First-principles data

According to r2SCAN meta-GGA, cubic Al2 Ni1 (Fm-3m) has a volume of 14.9 Å³ per atom. At the HSE06 hybrid DFT level, rhombohedral Ag1 Au6 O14 Sc7 (R-3) shows a calculated band gap with spin-orbit coupling of 2.90 eV. According to a learned potential, on a structure that the potential relaxed and DFT didn't, ZrPd5Pb2 (I4/mmm) has a volume by a learned potential, on a structure that it relaxed and DFT didn't of 19.32 Å³ per atom, a formation energy by a learned potential, on a structure that it relaxed and DFT didn't of -0.486 eV per atom and an energy above rivals by a learned potential, on a structure that it relaxed and DFT didn't of 106 meV per atom. At the r2SCAN meta-GGA level, orthorhombic Ba1 Na1 Pd1 (210) (Pnma) shows a surface energy of 0.43 J/m². According to r2SCAN meta-GGA, tetragonal O12 Ru4 Sr3 (I4/mmm) has a formation energy of -1.81 eV per atom. At the r2SCAN+U level, monoclinic Ca14 H2 O39 Ti13 (Pm) shows a shear modulus of 85 GPa and a Young's modulus of 216 GPa. At the r2SCAN+D4 level, monoclinic Ge2 H2 Si5 (Cm) shows a bulk modulus of 24 GPa. At the r2SCAN meta-GGA level, monoclinic sodium dihydrogen phosphate (P21/c) shows a density of 2.40 g/cm³, an energy above competing phases of -8 meV/atom and a cohesive energy of 4.48 eV/atom. Experimentally, NaH2PO4 (P21/c) has a density of 2.36 g/cm³. At the r2SCAN meta-GGA level, tetragonal Al2 Li2 Rh2 Si1 Zn1 (001) (P-4m2) shows a surface energy of 1.24 J/m². At the r2SCAN, against HSE06's band edges level, Li on Be's site in CdBe2S3 (Cmc21) shows a defect's donor level, below the conduction-band bottom of 3.84 eV, a defect's acceptor level, above the valence-band top of 0.57 eV, a defect's deepest level, from the nearer band edge of 0.57 eV, a peak energy of the acceptor's emission of 3.11 eV and a defect's classical barrier to capture of 4.52 eV. According to r2SCAN meta-GGA, orthorhombic Cr2 O5 V1 (110) (Cmcm) has an ionization energy of 4.75 eV. At the r2SCAN+rVV10 level, orthorhombic Hf1 O6 Pb2 (Pbcn) shows a bulk modulus of 147 GPa. According to r2SCAN+rVV10, triclinic Cu1 Mo14 O77 V13 (P1) has a formation energy of -2.11 eV per atom. At the DFT (PBEsol) level, hexagonal Au1 N2 Re1 (10-10) (P63/mmc) shows a work function of 6.02 eV. According to r2SCAN meta-GGA, tetragonal Ba4 O8 Sc3 (101) (I4/mmm) has a surface energy of 0.79 J/m². At the r2SCAN+U ΔSCF level, monoclinic Gd1 O5 Si1 Y1 (P21/c) shows a Stokes shift of Ce³⁺ of 0.71 eV. At the r2SCAN meta-GGA level, tetragonal Si5 Y8 (I4/mcm) shows a volume of 24.2 Å³ per atom. At the HSE06, as a correction to r2SCAN+rVV10 level, monoclinic F14 V3 (100) (P21/c) shows an ionisation energy by HSE06 of 9.30 eV and an electron affinity by HSE06 at the most stable face of 6.53 eV. According to DFT (PBEsol), rhombohedral Sb1 Sc2 Se1 (R-3m) has a density of 5.50 g/cm³, an energy above competing phases of 28 meV/atom and a states at Fermi level of 0.49 per eV per atom. According to r2SCAN+U, triclinic Cu2 Hf1 Nd3 O28 P1 S3 Te4 (P1) has a formation energy of -2.13 eV per atom. At the DD-RSH-CAM, as a correction to r2SCAN+rVV10 level, the (101) surface of HgCdGeS4 (I-4) shows an ionisation energy by DD-RSH-CAM of 7.40 eV and an electron affinity by DD-RSH-CAM of 4.17 eV. According to HSE06 hybrid DFT, Sc2Ti2O7 (C2/m) has a formation energy of -3.46 eV per atom. According to r2SCAN meta-GGA, an interstitial carbon atom in triclinic Ge2 Pd13 (P-1) has a binding energy of one added C atom of -0.56 eV, a volume that one added C atom takes up of 8.8 Å³ and a change of the cell's net moment with one C atom added of 0.00 μB. According to r2SCAN meta-GGA, tetragonal Pt8 Si4 Zr1 (I4/mmm) has a calculated band gap of 0.00 eV. According to HSEsol, rhombohedral Nb1 O6 Re1 (R3m) has a magnetic moment of 0.00 μB per atom. According to r2SCAN meta-GGA, rhombohedral S5 Se3 Sn4 (R3m) has a formation energy of -0.46 eV per atom. According to r2SCAN meta-GGA, trigonal Ag1 Ga1 O5 Y2 (0001) (P31m) has a surface energy of 1.23 J/m². At the r2SCAN meta-GGA level, monoclinic Cd1 Li2 S2 Si1 Te2 (C2) shows a volume of 25.0 Å³ per atom. At the r2SCAN meta-GGA level, tetragonal Au2 Co1 Fe6 (P4/nmm) shows a volume of 13.0 Å³ per atom. According to r2SCAN+rVV10, monoclinic Ca1 Ge1 Na1 Se2 Te1 (C2/m) has a volume of 28.0 Å³ per atom. According to HSE06 hybrid DFT, tetragonal Mg1 Ni2 Sb2 Ti1 (I-42d) has a volume of 17.4 Å³ per atom. According to r2SCAN+rVV10, Hg2Cd5Zn2Te3Se6 (C2) has a volume of 28.8 Å³ per atom.